crystal & system & method & remark & hopping barrier to a neighbouring vacant Ta site [eV] \\
\hline
Ru on Ta's site in amorphous Ta50N32O18 & mean over sites & r2SCAN meta-GGA & not checked against measurements; a learned potential made the glass; the electronic state varies in some hops; sites were chosen for an easy hop of the host's atom & 1.80 \\
Ag_Ta in a-TaB2 & mean over sites & PBEsol on r2SCAN geometries & not checked against measurements; a learned potential made the glass; some hops end in hardly any well; sites were chosen for an easy hop of the host's atom & 0.40 \\